Within ωB97M-V/SMD//B3LYP-D4, the Si(OH)F2-OSi(OH)3 + HF2⁻ + NH4⁺ reaction (aqueous, Si-O cleavage, SiO2 cluster model) (with 3 extra water molecules treated explicitly, 1 mol L⁻¹ preassembled etchant, via an associative pathway) (remark: this method missed its lab check) is found to have a ΔG‡ at 25 °C (maximum rise in G from the reactants or any prior minimum) of 36.1 kJ/mol and a log10(k_Eyring/s⁻¹) per bond at 25 °C with 1 mol/L pre-associated etchant of 6.5.
the RP-type layered perovskite Ca4Sn3O10 (sp. gr. P21/c, zero external stress, indexed on the ideal Ruddlesden-Popper cell, b ≥ a) was studied in PBEsol on r2SCAN+rVV10 geometries (remark: this method missed its lab check; the Ruddlesden-Popper cell can't hold tilts that may lower it), where its high-frequency dielectric constant along a equals 4.17, its ε_∞ (E ∥ b) equals 4.17 and its optical dielectric constant along the c axis equals 4.12.
Within LAK on r2SCAN geometries, an O atom (neighbours Ga at 1.83 Å (which has 3 O), Ga at 1.86 Å (4 O), Zn at 1.94 Å (4 O); 5.49 Å from the defect) at an O vacancy holding one H (charge 0; as H on metal; the missing O was bonded to 3 Ga; nearest metals Ga at 1.8 Å, Ga at 1.9 Å, Ga at 2.3 Å, Zn at 3.1 Å and Zn at 3.2 Å) in amorphous Ga-Zn oxide (Ga:Zn = 1:1) (remark: not checked against measurements; a learned potential made the glass; this form is never the stable one in HSE06) is found to have an isotropic ¹⁷O hyperfine constant a_iso of -45.9 MHz, a ¹⁷O HFC tensor principal value of least magnitude of -28.4 MHz, an intermediate-magnitude ¹⁷O A-tensor principal component of -29.0 MHz and a largest-magnitude principal value of the ¹⁷O hyperfine tensor of -80.4 MHz.
Within scalar-relativistic CCSD(T), a single gas-phase pair of neutral Te and Ba atoms (ΔE = E_pair − ΣE_atom, lowest electronic state identified) (remark: not checked against measurements) is found to have an interatomic potential energy U(r) at r = 0.4 Å of 7205.9 eV, an interatomic potential energy U(r) at r = 0.45 Å of 5166.6 eV, an interatomic potential energy U(r) at r = 0.5 Å of 3793.9 eV, an interatomic potential energy U(r) at r = 0.6 Å of 2096.6 eV, an interatomic potential energy U(r) at r = 0.7 Å of 1266.0 eV and an interatomic potential energy U(r) at r = 0.8 Å of 808.6 eV.
gaseous ZrCl3(OPh)⁺ (doublet, cation of: trichloro(phenoxo)zirconium) was studied in ωB97X-D3(BJ), where its Zr–Cl distance (center to ligand) equals 2.289 angstrom, its r(Zr-O) equals 2.025 angstrom, its minimum Cl-Zr-Cl angle equals 111 degrees, its widest angle at zirconium between two Zr–Cl bonds equals 113 degrees, its Cl-Zr-O bond angle (min.) equals 105 degrees and its ∠(Cl–Zr–O)_max equals 108 degrees.
Within r2SCAN+rVV10, monoclinic ZrO2 (P21/c) alloyed with Mg and W at 3.12% and 3.12% of the metal sites, respectively (fully relaxed, single Zr30MgWO64 SQS) is found to have a CN_eff(O) of 3.4 and a mean bond length around O of 2.132 angstrom.
Within LC-ωPBE-D3(BJ)/SMD//B3LYP-D4, the aqueous cleavage of the Si-N bond of Si(OH)2F-NHSiH3 (a cluster model of silicon nitride) by water (3 further explicit waters, in pure water, associative path) (remark: this method missed its lab check) is found to have a free energy of the pre-reaction complex with respect to the isolated reactants at 25 °C of 12.7 kJ/mol, a free energy of the Si–O bond-forming transition state TS1 relative to the isolated reactants at 25 °C of 38.1 kJ/mol, a Gibbs energy change from the separated reactants to the first intermediate (adduct) at 25 °C of 26.6 kJ/mol, a Gibbs free energy of the second intermediate (adduct) relative to the separated reactants at 25 °C of 47.1 kJ/mol, a Gibbs free energy change at 25 °C from the isolated reactants to the third transition state (transfer of hydrogen) of 54.5 kJ/mol and a ΔG(separated reactants → adduct IM3) at 25 °C of -1.3 kJ/mol.
Within B2GP-PLYP-D3(BJ)//ωB97X-D3(BJ), the gas-phase dissociation HfCpH2 → HfCpH + H (remark: not checked against measurements; a ground state's spin is unsure; a structure keeps a stray imaginary mode) is found to have a bond strength (BDE, 0 K) of 3.09 eV.
Within DFT-PBEsol, vacancy-compensated Nd-doped Pca2₁ ZrO2, Nd on 6.25% of cation sites and vacancies on 1.56% of O sites (cell relaxed to zero stress, single Zr30Nd2O63 SQS, all units switched together through Pbcm, oxygen penetrating the cation planes) (remark: not checked against measurements) is found to have a barrier height for polarization switching of 127.9 meV per formula unit, an energy difference between the reversed and initial states at fixed dopant positions of 3.8 meV per formula unit and a P_s = ΔP/2 along the c axis of 66.0 μC cm⁻².
Within transition-state theory on ωB97M-V//r2SCAN+rVV10, the reaction N-H* + Hf(MeCp)2Me2 → N-Hf(MeCp)2Me* + CH4 (Hf(MeCp)2Me2 = dimethylbis(methylcyclopentadienyl)hafnium) at a full inhibitor layer of acetic acid (bound by AcOH + NH2* → C2H3O2* + NH3; 4.3 per nm²) on amorphous Si3N4 film surface with NH2 and NH site densities of 4.3 and 4.3 nm⁻², respectively (cell footprint 1.16 nm², gas pressure set to 10 Pa) (remark: not checked against measurements; its edge-sharing tetrahedra may be unusually reactive; one patch of a glass that a learned potential made; the slab has a lower form; with estimated vibrations) is found to have a log10 of the surface reaction rate constant relative to the adsorbed state, k in s⁻¹, T = 250 °C of -13.4.
Within r2SCAN (VASP), Sb on P's site at the coherent twin boundary on (111) in GaP (F-43m) (a rotation twin, charge 0) is found to have a relaxation volume Ω_rel in the bulk-like region distant from the fault of 14.2 Å3.
An In atom (bonded to 5 O; 3.69 Å from the defect) at an O vacancy holding two H (charge 0; as two H on metals; the missing O was bonded to 1 In and 3 Zn; nearest metals Zn at 2.1 Å, Zn at 2.1 Å, Zn at 2.3 Å, In at 2.3 Å and Zn at 3.2 Å) in amorphous In-Zn oxide (In:Zn = 1:3) was studied in DFT-r2SCAN (remark: such values missed their lab check, which had only other elements; a learned potential made the glass), where its ¹¹⁵In quadrupole coupling C_Q (eQV_zz/h) equals 219 MHz and its EFG tensor asymmetry equals 0.84.
Within DFT-r2SCAN, an O atom (bonded to 4 Ga; 3.52 Å from the defect) at an O vacancy holding two H (charge 0; as two H on metals; the missing O was bonded to 3 Ga; nearest metals Ga at 1.8 Å, Ga at 2.0 Å, Ga at 2.4 Å, Ga at 2.8 Å and Zn at 3.2 Å) in amorphous multicomponent oxide with In, Ga and Zn cations in a mole ratio of 1:4:1 (remark: such values missed their lab check; a learned potential made the glass) is found to have a ¹⁷O quadrupole coupling C_Q (eQV_zz/h) of 3.30 MHz and an EFG tensor asymmetry of 0.50.
Within HSE06 ΔSCF on r2SCAN+rVV10 geometries, a surface O atom (bonded to H and Al, and to B of the adsorbate; 0.5 Å below the adsorbate-free surface's top heavy atom) beside reacted B2H6 (rearranged) on a-Al2O3 (7.2 OH/nm²) (θ = 0.90 nm⁻²) (remark: its lab check passed, but had no case like this; one small patch, and a learned potential made the glass; the surface is metastable, as it has a lower form; other products may be lower) is found to have an O 1s BE (vs. E_vac of the adsorbate-free surface, one-point calibration to experiment) of 538.75 eV and a ΔE_B(O 1s) relative to the substrate line of 2.76 eV.
The reaction [C4H10O3P]H* + Hf(MeCp)2Me(OMe) → [C4H10O3P]Hf(MeCp)2(OMe)* + CH4 (Hf(MeCp)2Me(OMe) = methoxo(methyl)bis(methylcyclopentadienyl)hafnium) at a full inhibitor layer of butylphosphonic acid (bound by BuPO3H2 → PC4H10O3* + ½ H2; 5.4 per nm²), less one molecule per cell, on W(110) (clean surface) (cell footprint 1.48 nm², gas pressure set to 10 Pa) was studied in transition-state theory on r2SCAN+rVV10 (remark: not checked against measurements; a spectator ligand has slipped on or left its metal; the reference layer relaxed to a lower form; with estimated vibrations), where its log10(net TOF / s⁻¹) at 150 °C, without competing reactions equals -15.6, its log10(net TOF / s⁻¹) at 250 °C, without competing reactions equals -13.6 and its log10(net TOF / s⁻¹) at 350 °C, without competing reactions equals -12.2.
OH⁻ attack in aqueous solution that breaks the Si–Si bond of SiF2-Si on a (100)-type edge of a ten-atom silicon cage passivated with hydrogen (extra explicit waters: 3, etchant: 1 M, mechanism: associative) was studied in ωB97M-V/SMD//B3LYP-D4 (remark: this method missed its lab check; no saddle was found, so a constrained structure stands in for it), where its electronic energy ΔE of transition state 1 (hydrogen transfer and Si–O bond formation) referenced to the free reactants equals -26.3 kJ/mol and its electronic energy change from the separated reactants to the second transition state, in which the Si–Si bond is cleaved equals -117.0 kJ/mol.